| formula | symmetry | case | functional | remark | surface energy [J/m2] |
|---|---|---|---|---|---|
| In<sub>2</sub>ScN<sub>3</sub> | Immm, orthorhombic | (010) surface, 11.6 Å film | HSE06 | - | 0.95 |
| PbBiO2F | P21/m | (001) surface, 14.4 Å film | HISS | doubtful: it includes the strain energy of another functional's geometry | 0.43 |
| Cu<sub>2</sub>YbLiP<sub>2</sub> | P-3m1, trigonal | (10-10) surface, 6.8 Å film | PBEsol | - | 1.72 |
| Al<sub>3</sub>Zr<sub>2</sub> | P4/m, tetragonal | (110) surface, 9.4 Å film | r2SCAN+D3(BJ) | doubtful: it includes the strain energy of another functional's geometry | 2.49 |
| GaCuPt<sub>4</sub> | C2/m, monoclinic | (110) surface, 10.8 Å film | mBEEF | doubtful: it includes the strain energy of another functional's geometry | 1.66 |
| Mg2FeGa3 | P63/mmc | (10-10) surface, 4.5 Å film | MACE-MPA-0 (machine-learned potential) | - | 0.70 |
| Mn<sub>2</sub>BaGe<sub>2</sub> | I4/mmm, tetragonal | (100) surface, 6.0 Å film | r2SCAN | doubtful: it includes the strain energy of another functional's geometry | 1.13 |
| Ru2Co3Ni | P3m1 | (11-20) surface, 6.5 Å film | HSEsol | doubtful: it includes the strain energy of another functional's geometry | 2.50 |
| Hf2MoPd | Fm-3m | (110) surface, 11.5 Å film | r2SCAN | - | 2.22 |
| ZnAgNiLa<sub>2</sub> | P2<sub>1</sub>/m, monoclinic | (010) surface, 4.5 Å film | PBEsol | - | 1.08 |
| Al<sub>2</sub>Au<sub>3</sub> | Pnma, orthorhombic | (100) surface, 6.0 Å film | r2SCAN+D4 | - | 1.25 |
| Hf<sub>6</sub>C<sub>5</sub>O | C2/m, monoclinic | (010) surface, 14.6 Å film | SevenNet-0 (machine-learned potential) | - | 3.35 |